{"formula": "Fe₂CoRh₉", "sg": "P4/mmm, no. 123", "xc": "r²SCAN", "main component V_zz of the EFG tensor at Fe [×10²¹ V/m²]": -0.26, "Fe-site field-gradient asymmetry parameter": 0.00, "main component V_zz of the EFG tensor at Co [×10²¹ V/m²]": 0.96, "Co-site field-gradient asymmetry parameter": 0.00, "magnitude of e²qQ/h at the Co site [MHz]": 9.74, "frequency of the uppermost Co NQR line [MHz]": 2.09}
{"formula": "HgBiSb", "sg": "P2₁/m, no. 11", "xc": "r2SCAN+rVV10", "main component V_zz of the EFG tensor at Bi [×10²¹ V/m²]": 10.8, "Bi-site field-gradient asymmetry parameter": 0.13, "magnitude of e²qQ/h at the Bi site [MHz]": 110, "frequency of the uppermost Bi NQR line [MHz]": 18.3, "main component V_zz of the EFG tensor at Sb [×10²¹ V/m²]": -5.66, "Sb-site field-gradient asymmetry parameter": 0.76}
{"formula": "SrLaSn₆", "sg": "R-3m, no. 166", "xc": "r²SCAN", "main component V_zz of the EFG tensor at Sr [×10²¹ V/m²]": 1.79, "Sr-site field-gradient asymmetry parameter": 0.00, "magnitude of e²qQ/h at the Sr site [MHz]": 13.2, "frequency of the uppermost Sr NQR line [MHz]": 2.20, "main component V_zz of the EFG tensor at La [×10²¹ V/m²]": 0.79, "La-site field-gradient asymmetry parameter": 0.00}
{"formula": "Fr₂RbAmF₆", "sg": "R-3m, no. 166", "xc": "r²SCAN", "main component V_zz of the EFG tensor at Fr [×10²¹ V/m²]": 1.81, "Fr-site field-gradient asymmetry parameter": 0.00, "main component V_zz of the EFG tensor at Rb [×10²¹ V/m²]": -3.32, "Rb-site field-gradient asymmetry parameter": 0.00, "magnitude of e²qQ/h at the Rb site [MHz]": 10.7, "frequency of the uppermost Rb NQR line [MHz]": 5.37}
{"formula": "Mn₃Ni₂RhP₃", "sg": "Amm2, no. 38", "xc": "r²SCAN", "main component V_zz of the EFG tensor at Ni [×10²¹ V/m²]": -1.69, "Ni-site field-gradient asymmetry parameter": 0.00, "magnitude of e²qQ/h at the Ni site [MHz]": 6.63, "frequency of the uppermost Ni NQR line [MHz]": 3.32, "main component V_zz of the EFG tensor at Rh [×10²¹ V/m²]": -1.85, "Rh-site field-gradient asymmetry parameter": 0.66}
{"formula": "C₄H₁₀Cl₄O₂W", "sg": "Cc, no. 9", "xc": "r2SCAN+rVV10", "main component V_zz of the EFG tensor at W [×10²¹ V/m²]": -22.6, "W-site field-gradient asymmetry parameter": 0.52}
{"formula": "LaIn₂GaBr₆", "sg": "R3, no. 146", "xc": "r2SCAN+rVV10", "main component V_zz of the EFG tensor at La [×10²¹ V/m²]": 3.45, "La-site field-gradient asymmetry parameter": 0.00, "magnitude of e²qQ/h at the La site [MHz]": 17.2, "frequency of the uppermost La NQR line [MHz]": 3.68, "main component V_zz of the EFG tensor at Ga [×10²¹ V/m²]": 1.36, "Ga-site field-gradient asymmetry parameter": 0.00}
{"formula": "Y₂ZrTe₄", "sg": "C2/m, no. 12", "xc": "r2SCAN+rVV10", "main component V_zz of the EFG tensor at Y [×10²¹ V/m²]": -4.23, "Y-site field-gradient asymmetry parameter": 0.05, "main component V_zz of the EFG tensor at Zr [×10²¹ V/m²]": -9.08, "Zr-site field-gradient asymmetry parameter": 0.61, "magnitude of e²qQ/h at the Zr site [MHz]": 38.6, "frequency of the uppermost Zr NQR line [MHz]": 10.9}
{"formula": "VIr3Al2", "sg": "P4/mmm", "xc": "r²SCAN", "main component V_zz of the EFG tensor at V [×10²¹ V/m²]": 0.76, "V-site field-gradient asymmetry parameter": 0.30, "magnitude of e²qQ/h at the V site [MHz]": 0.960, "frequency of the uppermost V NQR line [MHz]": 0.204, "main component V_zz of the EFG tensor at Al [×10²¹ V/m²]": -0.26, "Al-site field-gradient asymmetry parameter": 0.02}
{"formula": "NaPmS₂", "sg": "R-3m, no. 166", "xc": "r²SCAN", "main component V_zz of the EFG tensor at Na [×10²¹ V/m²]": -0.044, "Na-site field-gradient asymmetry parameter": 0.00, "magnitude of e²qQ/h at the Na site [MHz]": 0.110, "frequency of the uppermost Na NQR line [MHz]": 0.055, "main component V_zz of the EFG tensor at S [×10²¹ V/m²]": -0.044, "S-site field-gradient asymmetry parameter": 0.00}
{"formula": "Zr3CoAl3Si2", "sg": "P-62m", "xc": "r²SCAN", "main component V_zz of the EFG tensor at Zr [×10²¹ V/m²]": -2.04, "Zr-site field-gradient asymmetry parameter": 0.52, "magnitude of e²qQ/h at the Zr site [MHz]": 8.70, "frequency of the uppermost Zr NQR line [MHz]": 2.49, "main component V_zz of the EFG tensor at Co [×10²¹ V/m²]": 0.02, "main component V_zz of the EFG tensor at Al [×10²¹ V/m²]": -1.94}
{"formula": "La₂Pd₂SnP", "sg": "P-6m2, no. 187", "xc": "r²SCAN", "main component V_zz of the EFG tensor at La [×10²¹ V/m²]": -0.97, "La-site field-gradient asymmetry parameter": 0.00, "magnitude of e²qQ/h at the La site [MHz]": 4.82, "frequency of the uppermost La NQR line [MHz]": 1.03, "main component V_zz of the EFG tensor at P [×10²¹ V/m²]": -5.27, "P-site field-gradient asymmetry parameter": 0.00}
{"formula": "RbGdF₄", "sg": "P4/mmm, no. 123", "xc": "r²SCAN", "main component V_zz of the EFG tensor at Rb [×10²¹ V/m²]": -10.3, "Rb-site field-gradient asymmetry parameter": 0.00, "magnitude of e²qQ/h at the Rb site [MHz]": 33.2, "frequency of the uppermost Rb NQR line [MHz]": 16.6, "main component V_zz of the EFG tensor at Gd [×10²¹ V/m²]": 7.40, "Gd-site field-gradient asymmetry parameter": 0.00}
{"formula": "LiNb(PO₄)₂", "sg": "C2/m, no. 12", "xc": "r²SCAN", "main component V_zz of the EFG tensor at Li [×10²¹ V/m²]": -0.52, "Li-site field-gradient asymmetry parameter": 0.00, "magnitude of e²qQ/h at the Li site [MHz]": 0.507, "frequency of the uppermost Li NQR line [MHz]": 0.254, "main component V_zz of the EFG tensor at Nb [×10²¹ V/m²]": 3.23, "Nb-site field-gradient asymmetry parameter": 0.47}
{"formula": "LaOI", "sg": "P4/nmm, no. 129", "xc": "r2SCAN+rVV10", "main component V_zz of the EFG tensor at La [×10²¹ V/m²]": 11.2, "La-site field-gradient asymmetry parameter": 0.00, "magnitude of e²qQ/h at the La site [MHz]": 55.7, "frequency of the uppermost La NQR line [MHz]": 11.9, "main component V_zz of the EFG tensor at O [×10²¹ V/m²]": 0.37, "O-site field-gradient asymmetry parameter": 0.00}
{"formula": "Ta₂MnRh", "sg": "P4/mmm, no. 123", "xc": "r²SCAN", "main component V_zz of the EFG tensor at Ta [×10²¹ V/m²]": 3.10, "Ta-site field-gradient asymmetry parameter": 0.00, "magnitude of e²qQ/h at the Ta site [MHz]": 238, "frequency of the uppermost Ta NQR line [MHz]": 50.9, "main component V_zz of the EFG tensor at Mn [×10²¹ V/m²]": -1.77, "Mn-site field-gradient asymmetry parameter": 0.00}
{"formula": "MnFeCo₂", "sg": "P4/mmm, no. 123", "xc": "r²SCAN", "main component V_zz of the EFG tensor at Mn [×10²¹ V/m²]": 0.05, "Mn-site field-gradient asymmetry parameter": 0.00, "magnitude of e²qQ/h at the Mn site [MHz]": 0.366, "frequency of the uppermost Mn NQR line [MHz]": 0.110, "main component V_zz of the EFG tensor at Fe [×10²¹ V/m²]": 0.79, "Fe-site field-gradient asymmetry parameter": 0.00}
{"formula": "PuSbTe", "sg": "P4/nmm, no. 129", "xc": "r2SCAN+rVV10", "main component V_zz of the EFG tensor at Sb [×10²¹ V/m²]": -39.9, "Sb-site field-gradient asymmetry parameter": 0.00, "magnitude of e²qQ/h at the Sb site [MHz]": 524, "frequency of the uppermost Sb NQR line [MHz]": 157}
{"formula": "SrCu₂F₁₁", "sg": "I4/mcm, no. 140", "xc": "r²SCAN", "main component V_zz of the EFG tensor at Sr [×10²¹ V/m²]": 0.018, "Sr-site field-gradient asymmetry parameter": 0.00, "magnitude of e²qQ/h at the Sr site [MHz]": 0.133, "frequency of the uppermost Sr NQR line [MHz]": 0.022, "main component V_zz of the EFG tensor at Cu [×10²¹ V/m²]": -10.9, "Cu-site field-gradient asymmetry parameter": 0.00}
{"formula": "Rb2PuSnTe4", "sg": "P2/m", "case": "119Sn Mössbauer spectrum", "xc": "r2SCAN+rVV10", "main component V_zz of the EFG tensor at Sn [×10²¹ V/m²]": 2.45}
{"formula": "MgCu4Sn-type GdMgNi₄", "xc": "r²SCAN", "main component V_zz of the EFG tensor at Gd [×10²¹ V/m²]": 0.00, "main component V_zz of the EFG tensor at Mg [×10²¹ V/m²]": 0.00, "main component V_zz of the EFG tensor at Ni [×10²¹ V/m²]": -2.16, "Ni-site field-gradient asymmetry parameter": 0.00, "magnitude of e²qQ/h at the Ni site [MHz]": 8.45, "frequency of the uppermost Ni NQR line [MHz]": 4.23}
{"formula": "Cs2ZnSiTe4", "sg": "Fddd", "xc": "r2SCAN+rVV10", "main component V_zz of the EFG tensor at Cs [×10²¹ V/m²]": 6.09, "Cs-site field-gradient asymmetry parameter": 0.08, "magnitude of e²qQ/h at the Cs site [MHz]": 0.505, "frequency of the uppermost Cs NQR line [MHz]": 0.108, "main component V_zz of the EFG tensor at Zn [×10²¹ V/m²]": 0.165, "Zn-site field-gradient asymmetry parameter": 0.05}
{"formula": "TlCd₃(CO₃)₄", "sg": "R32, no. 155", "xc": "r²SCAN", "main component V_zz of the EFG tensor at Tl [×10²¹ V/m²]": -5.37, "Tl-site field-gradient asymmetry parameter": 0.00, "main component V_zz of the EFG tensor at Cd [×10²¹ V/m²]": -1.80, "Cd-site field-gradient asymmetry parameter": 0.06}
{"formula": "MgRuSi", "sg": "I4mm, no. 107", "xc": "r²SCAN", "main component V_zz of the EFG tensor at Mg [×10²¹ V/m²]": -1.05, "Mg-site field-gradient asymmetry parameter": 0.00, "magnitude of e²qQ/h at the Mg site [MHz]": 5.03, "frequency of the uppermost Mg NQR line [MHz]": 1.51, "main component V_zz of the EFG tensor at Ru [×10²¹ V/m²]": -1.88, "Ru-site field-gradient asymmetry parameter": 0.00}
{"formula": "LaSc2Cu9", "sg": "P63/mmc", "xc": "r²SCAN", "main component V_zz of the EFG tensor at La [×10²¹ V/m²]": 8.03, "La-site field-gradient asymmetry parameter": 0.00, "magnitude of e²qQ/h at the La site [MHz]": 40.0, "frequency of the uppermost La NQR line [MHz]": 8.58}
{"formula": "CuC2O4·3H2O", "sg": "Pcca", "xc": "r2SCAN+U+rVV10", "main component V_zz of the EFG tensor at Cu [×10²¹ V/m²]": -23.4, "Cu-site field-gradient asymmetry parameter": 0.00, "magnitude of e²qQ/h at the Cu site [MHz]": 124, "frequency of the uppermost Cu NQR line [MHz]": 62.1, "main component V_zz of the EFG tensor at C [×10²¹ V/m²]": 3.82, "C-site field-gradient asymmetry parameter": 0.35}
{"formula": "Mn₃Rh₅B₂", "sg": "P4/mbm, no. 127", "xc": "r²SCAN", "main component V_zz of the EFG tensor at B [×10²¹ V/m²]": 0.38, "B-site field-gradient asymmetry parameter": 0.48, "magnitude of e²qQ/h at the B site [MHz]": 0.376, "frequency of the uppermost B NQR line [MHz]": 0.195}
{"formula": "xenotime-type ScPO₄", "xc": "r²SCAN", "main component V_zz of the EFG tensor at Sc [×10²¹ V/m²]": 0.23, "Sc-site field-gradient asymmetry parameter": 0.00, "magnitude of e²qQ/h at the Sc site [MHz]": 1.21, "frequency of the uppermost Sc NQR line [MHz]": 0.260, "main component V_zz of the EFG tensor at P [×10²¹ V/m²]": -0.84, "P-site field-gradient asymmetry parameter": 0.00}
{"formula": "MgFeRh", "sg": "P4/nmm", "xc": "r²SCAN", "main component V_zz of the EFG tensor at Mg [×10²¹ V/m²]": 0.67, "Mg-site field-gradient asymmetry parameter": 0.00, "magnitude of e²qQ/h at the Mg site [MHz]": 3.24, "frequency of the uppermost Mg NQR line [MHz]": 0.971, "main component V_zz of the EFG tensor at Fe [×10²¹ V/m²]": 0.08, "Fe-site field-gradient asymmetry parameter": 0.00}
{"formula": "La6Ni4RuAl3Sn", "sg": "P-6m2", "xc": "r²SCAN", "main component V_zz of the EFG tensor at Ru [×10²¹ V/m²]": 8.79, "Ru-site field-gradient asymmetry parameter": 0.00, "magnitude of e²qQ/h at the Ru site [MHz]": 97.8, "frequency of the uppermost Ru NQR line [MHz]": 29.3, "main component V_zz of the EFG tensor at Al [×10²¹ V/m²]": -1.10, "Al-site field-gradient asymmetry parameter": 0.29}
{"formula": "TiCuIn", "sg": "P6₃/mmc, no. 194", "xc": "r²SCAN", "main component V_zz of the EFG tensor at Ti [×10²¹ V/m²]": -6.42, "Ti-site field-gradient asymmetry parameter": 0.11, "magnitude of e²qQ/h at the Ti site [MHz]": 38.4, "frequency of the uppermost Ti NQR line [MHz]": 8.21, "main component V_zz of the EFG tensor at Cu [×10²¹ V/m²]": 1.36, "Cu-site field-gradient asymmetry parameter": 0.13}
{"formula": "NbNiGa", "sg": "P6₃/mmc, no. 194", "xc": "r²SCAN", "main component V_zz of the EFG tensor at Nb [×10²¹ V/m²]": -13.6, "Nb-site field-gradient asymmetry parameter": 0.00, "magnitude of e²qQ/h at the Nb site [MHz]": 105, "frequency of the uppermost Nb NQR line [MHz]": 17.5, "main component V_zz of the EFG tensor at Ni [×10²¹ V/m²]": 0.72, "Ni-site field-gradient asymmetry parameter": 0.00}